Simulation summary

When an O dangling bond (backed by one Si) with added CH3 near the interface of SiO2 on the polar faces of 4H-SiC (3.3 Å into the amorphous SiO2 from interface 1, the Si face, (0001), of 4H-SiC against SiO2) is calculated with HISS (remark: one site in one model; a metastable level in HSE06; a lower structure may be missing; the carrier is trapped on other atoms nearby; the same calculation in HSE06 missed its lab check), the +2/+1 trap level above the valence band edge of 4H-SiC is 1.46 eV and the +1/0 trap level above the valence band edge of 4H-SiC is 0.58 eV. When a Ga atom (neighbours O at 1.85, 1.91 and 1.92 Å; nearest metal Zn at 2.86 Å; 1.73 Å from the defect) with the most spin in its sphere at an O vacancy with two H 2.3 and 2.4 Å away (charge +1; as H2; the missing O was bonded to 3 Ga; the metals nearest to the vacant site are Ga at 1.7 Å, Ga at 2.6 Å, Ga at 2.8 Å, Ga at 2.9 Å and Ga at 3.4 Å) in gallium zinc oxide (amorphous, 5 Ga per 1 Zn) is calculated with LAK on r²SCAN geometries (remark: not checked against measurements; a learned potential made the glass; the isotropic part lacks core polarization; this form is never the stable one in HSE06), the Fermi contact term of the ⁶⁹Ga nucleus is 4169 MHz, the smallest-magnitude principal value of the ⁶⁹Ga hyperfine tensor is 4081 MHz, the principal ⁶⁹Ga hyperfine coupling constant of intermediate magnitude is 4082 MHz and the ⁶⁹Ga hyperfine coupling Azz (largest-magnitude principal value) is 4343 MHz. We ran DD-PBE0 on HSE06 geometries on interstitial Mo in alpha-Al2O3 (R-3c) (charge +1, spin 1/2, about Ci symmetry) and found that its net spin magnetization summed over all Al sites is 0.03 electrons, its net spin magnetization summed over all Mo sites is 0.77 electrons and its net spin magnetization summed over all O sites is 0.20 electrons. When Al-V co-doped m-ZrO2 (P21/c), 3.12 cat% Al and 3.12 cat% V (stress-free, one quasi-random Zr30AlVO64 cell) is calculated with r²SCAN+rVV10 (remark: not checked against measurements), the average high-frequency dielectric constant ε∞ is 4.93.